DFT results

crystal & space group & theory & result \\
\hline
K2S2 & P-62m & DFT-HSE06 & calculated least direct gap 2.95 eV \\
Fe$_6$Rh$_2$N (iron rhodium nitride) & Cmmm & DFT-r2SCAN & net magnetic moment 2.25 μB/atom \\
BaAgCu$_2$O$_4$ (barium silver copper oxide) & Cmmm & r²SCAN+rVV10 & volume 15.2 Å³/atom \\
Ra$_2$PbO$_4$ (radium lead oxide) & C2/m & DFT-r2SCAN & volume 20.9 Å³/atom \\